DFT results

DFT-r2SCAN gives Ni substituting for Cu in LaCuO3 (space group R-3c) (1 in 8) a lattice parameter along the a axis of 5.479 Å, a length of lattice vector c of 13.17 Å, an average bond length at the dopant site (6 nearest neighbors) of 1.889 Å and a relative change in mean atomic volume of -0.270 %.

rVV10 predicts that Fe substituting for Mo (site 1 of 3) in WMo3S6Te2 (space group P3m1) (1 in 9) has a total spin magnetic moment of the cell of 2 μB and a maximum local spin moment of 1.284 μB.